* C2 Hf1 Ta1 (space group P4/mmm), in the TaNbC2 lattice: PET-OMAD-S (machine-learned potential) incompressibility 332 GPa
* rock-salt ScSb (space group Fm-3m): PBEsol incompressibility 72 GPa; vs measured: bulk modulus = 58 GPa
* Cd1 Hg1 S2 (space group Cm): PET-OMAD-S (machine-learned potential) incompressibility 60 GPa
* rock-salt SrTe (space group Fm-3m): PBE incompressibility 32 GPa; vs measured: bulk modulus = 40 GPa
* SrZnPF (space group P4/nmm): PBEsol incompressibility 66 GPa
* antifluorite Li2Te, pressurized to 3 GPa: PBEsol incompressibility 39 GPa
* rutile GeO2 (space group P42/mnm), (001) plane strained biaxially by +0.5%: PBEsol incompressibility 219 GPa; vs measured: GeO2 (rutile type, P42/mnm): bulk modulus = 265 GPa (K' fixed at 4, high-pressure X-ray diffraction)
* Al2 Ga1 N4 Sc1 (space group R-3m): PET-MAD-S 1.6 (machine-learned potential) incompressibility 240 GPa
* Ga1 Sb1: PBEsol incompressibility 51 GPa; vs measured: bulk modulus = 56 GPa (zincblende)
* C1 Hf2 N2 Ti1 (space group P-3m1): PBEsol incompressibility 270 GPa
* C2 Nb1 Ta1 (space group P4/mmm): r²SCAN incompressibility 324 GPa
* Hg2 Te3 Zn1 (space group I-4m2): LDA incompressibility 50 GPa